Computed values

According to r²SCAN + T-matrix, Mg_Zn in wurtzite ZnO (zero net charge) (remark: not checked against measurements) has a minimum resonant phonon-scattering frequency, sharp or broad, from the phase shifts δ(ω) of 5.4 THz.
At the HSE06 ΔSCF on r²SCAN+rVV10 geometries level, a surface Ti atom (bonded to 4 O, and to 2 F of the adsorbate; 0.8 Å below the adsorbate-free surface's top heavy atom) beside reacted NF3 (split into NO (with O from the slab, with no bond to the surface) and 3 × F (on Ti)) on clean (101) face of TiO2 in the anatase structure (coverage = 0.86/nm2) (remark: its lab check passed, but had no case like this; its calibration, in a metal, may not carry over; other products may be lower; less sure for a transition metal in a compound) shows a Ti 2p3/2 BE (vs. E_vac of the adsorbate-free surface, one-point calibration to experiment) of 464.18 eV.